Simulation summary

amorphous HfO2/monolayer WS2 stack, S atom (bonded to 3 W at 2.36 to 2.38 Å; 3.2 Å from the defect's centre; 1.4 Å into the monolayer WS2 from the other interface) at an S vacancy (charge -1; spin moment 1 μB; 1.5 Å into the monolayer WS2 from the interface) in a stack / PBEsol ΔSCF on HSE06+D3(BJ) geometries (remark: atoms' shifts narrowly missed their lab check; one small model of the interface; the mean of any spin-split line) / core-level S 2p binding-energy shift (relative to the same atom without the defect) -0.52 eV
gaseous BCl(NEtMe), name: chloro(ethylmethylamido)boron / G0W0@ωB97X-D3(BJ)//ωB97X-D3(BJ) (remark: not checked against measurements) / binding energy of occupied level 13 (counted from the highest, with levels of like energy grouped) 15.6 eV / binding energy of occupied level 14 (counted from the highest, with levels of like energy grouped) 16.5 eV / binding energy of occupied level 15 (counted from the highest, with levels of like energy grouped) 17.6 eV / binding energy of occupied level 16 (counted from the highest, with levels of like energy grouped) 20.5 eV / binding energy of occupied level 17 (counted from the highest, with levels of like energy grouped) 20.5 eV / binding energy of occupied level 18 (counted from the highest, with levels of like energy grouped) 22.6 eV
CH4 at the OH-terminated Si(111) surface, one OH per topmost Si, undissociated, 0.87 molecules/nm² / r2SCAN+rVV10 (remark: an idealized termination) / deformation energy of the surface 0.01 eV / deformation energy of the adsorbate 0.00 eV / interaction energy of the deformed adsorbate and surface -0.14 eV / nonlocal dispersion term of the adsorption energy -0.07 eV / zero-point energy change on adsorption 0.03 eV / highest harmonic wavenumber of the adsorbate 3140 cm-1
hexagonal gallium nitride, gallium-site vacancy adjacent to zinc at the gallium position, N↑ − N↓ equivalent to 3 μB at q = -1 and 2 μB at q = -2 / DD-r2SCAN (remark: the spin is unsure; the pair isn't bound at some charges; the carrier moves to other atoms on the way, and a lower barrier may exist; such barriers missed their lab check, and real ones can be far lower) / Marcus capture barrier (hole capture at charge -2) 0.84 eV
α-cristobalite SiO2(101) surface with 4.9 single silanol groups per nm², C atom (in C10H10O3Sc; bonded to H, 2 C and Sc; C-C 1.47 to 1.52 Å, C-Sc 2.31 Å) of the adsorbed product of the step O-Sc(C5H5)2* + O3 → O-Sc(C5H5)(C5H5O3)* (earlier: ScCp3 binds at O-H and loses Cp as CpH), adsorbed at an areal density of 0.61/nm² / PBEsol ΔSCF on r2SCAN+rVV10 geometries (remark: its lab check passed, but had no case like this; the product may have lower forms) / core-level C 1s binding energy (from the vacuum level of the adsorbate-free surface, calibrated to one measured line) 289.11 eV
amorphous-phase In2O3, O atom (neighbours In at 2.11 Å (which has 6 O), In at 2.14 Å (5 O), In at 2.15 Å (6 O), In at 2.25 Å (6 O)), defect-free quenched configuration #6, spectral broadening 1 eV, measured ZnO peak used as the energy calibration standard / LAK with a full core hole on r2SCAN geometries (remark: such values missed their lab check; a learned potential made the glass) / onset of the O K-edge absorption (where the cross-section reaches 0.25 Mb) 532.05 eV / centroid of the O K-edge absorption (over 528 to 548 eV) 538.18 eV / peak energy of the O K-edge absorption (1st of 2 peaks) 534.2 eV / peak energy of the O K-edge absorption (2nd of 2 peaks) 538.5 eV
cubic diamond (carbon), substitutional vanadium atom, charge -1, spin 1, about Td symmetry, nucleus: C with 3 C at 1.49 Å and 1 V at 1.82 Å, 1.82 Å from the atom with the most spin, mean of 4 alike / r2SCAN on HSE06 geometries (remark: in a test radical the isotropic part was over 25% off the all-electron value) / isotropic ¹³C hyperfine coupling a -12.6 MHz / axial ¹³C hyperfine coupling b (A∥ = a + 2b) 0.70 MHz
SnS-type SnGeSeTe monolayer with an upper Ge–Se sublayer and a lower Sn–Te sublayer, optimized from a polar starting geometry / r2SCAN+rVV10 (remark: not checked against measurements; another form is lower than the polar one) / effective charge of a metal atom over its polar displacement 4.8 e
(0001) surface of β-Si3N4 with NH2 and NH coverages of 6.0 and 6.0 nm⁻², C atom (in a molecule with no bond to the surface; bonded to H, 2 C and Ru; one of 5 alike) of intact adsorbed (2,4-dimethylpentadienyl)(ethylcyclopentadienyl)ruthenium, adsorbed at an areal density of 0.67/nm² / r2SCAN ΔSCF on r2SCAN+rVV10 geometries (remark: not checked against measurements) / core-level C 1s binding-energy shift (relative to C bonded to H, 2 C and Ru in gaseous Ru(EtCp)(dmpd), a mean over 5 such atoms) -0.55 eV / initial-state part of the C 1s shift (relative to C bonded to H, 2 C and Ru in gaseous Ru(EtCp)(dmpd), a mean over 5 such atoms) 0.12 eV / final-state (screening) part of the C 1s shift (relative to C bonded to H, 2 C and Ru in gaseous Ru(EtCp)(dmpd), a mean over 5 such atoms) -0.67 eV
reaction Cu(P(CH3)3)(Cp)* → Cu(Cp)* + P(CH3)3* on Al-terminated θ-CuAl2(001) precovered with 2.7 CH3CH(CH2)CH3 per nm², surface cell area 1.83 nm² / harmonic transition-state theory on rev-vdW-DF2 (remark: this method missed its lab check on clean surfaces' barriers; the surface itself rearranges; a bond is so stretched that an adsorbate may be little more than its pieces; the layer rearranges into a higher form than its reference, and a lower one may exist; the search may have missed a lower arrangement of the layer; may be too fast, as any rise to the separated fragments isn't counted) / log10 of the forward rate constant in s⁻¹ (200 °C) 9.1 / log10 of the forward rate constant in s⁻¹ (300 °C) 9.7 / log10 of the forward rate constant in s⁻¹ (400 °C) 10.2
rutile (titanium dioxide), ruthenium at the titanium position, charge -1, spin 1/2, about D2h symmetry, nucleus: O with 2 Ti at 1.86 to 1.94 Å and 1 Ru at 2.05 Å, 2.05 Å from the atom with the most spin, mean of 4 alike / r2SCAN on HSE06 geometries / quadrupole coupling eQVzz/h of ¹⁷O -3.42 MHz / net spin on the atom (in its Voronoi cell) 0.018 electrons
vitreous Al3O3N, one triplet O2 molecule, most stable location in one simulation box, center-to-nearest-atom distance in undisturbed glass: 1.72 Å, shortest contact: O···Al 1.98 Å / PBE0-D3(BJ) on r2SCAN+rVV10 geometries (remark: not checked against measurements; a learned potential made the glass; bonds of the glass change; the search can miss sites where the gas takes an electron or reacts; the gas is partly an ion, which semilocal DFT favours; some of the gas's spin passes to the glass) / solution energy (from the free gas, negative if bound) 2.24 eV
polar orthorhombic (Pca21) HfO2 with Sr on 6.25% of the cation sites and Mo on 6.25% of the cation sites, stress-free, one quasi-random Hf28Sr2Mo2O64 cell, single domain, axis 1 the long one and 3 along the polarization as counted from fluorite / r2SCAN+rVV10 (remark: not checked against measurements) / elastic constant C11 323 GPa / elastic constant C22 372 GPa / elastic constant C33 364 GPa / elastic constant C23 122 GPa / elastic constant C13 97 GPa / elastic constant C12 123 GPa
intermediate in the aqueous cleavage of the Si-H bond of SiH3-H by F⁻ with NH4⁺, 3 further explicit waters, etchant at 1 mol/L, its parts already together, associative path; at this point: adduct / ωB97M-V/SMD//B3LYP-D4 / Si-H Wiberg bond order (bond to the leaving group) 0.75 / intrinsic atomic orbital charge on the central Si 0.72 e / intrinsic atomic orbital charge on the leaving H -0.30 e / Si-F Wiberg bond order (new bond) 0.29
Si–Ge oxidation by HO2⁻(aq) in SiGe modeled as the Si(GeH3)(OH)F-GeH3 cluster, 3 additional explicit water molecules, 1 M etchant, stepwise oxidation / PBE0-D3(BJ)/SMD//B3LYP-D4 (remark: this method missed its lab check) / Gibbs energy of the product complex relative to the separated reactants (25 °C) -468.2 kJ/mol
formation of [Ti(C6H4O2)(H2O)4]⁺ from [Ti(H2O)6]³⁺ and C6H4O2²⁻ in aqueous solution with release of 2 H2O, ligand, in any protonation state: catecholate / r2SCAN-D4/SMD//B3LYP-D4 with 12 explicit outer waters (remark: the same calculation in ωB97M-V/SMD missed its lab check; the method's mean absolute error on like measurements is 2.9 log units) / log10 of the binding constant at 25 °C 21.3